## 4H-SiC, antisite Si on the C sublattice paired with an O dopant on a C site, 4H polytype, charge +1, spin 1/2, on the hexagonal site of C and the quasi-cubic site of C, about Cs symmetry, nucleus: Si with 4 C at 1.86 to 1.90 Å, 3.1 Å from the atom with the most spin, mean of 2 alike
r²SCAN on HSE06 geometries results
remark: this charge is never the stable one; the isotropic part lacks core polarization
isotropic ²⁹Si hyperfine coupling a: -17.2 MHz
axial ²⁹Si hyperfine coupling b (A∥ = a + 2b): -1.00 MHz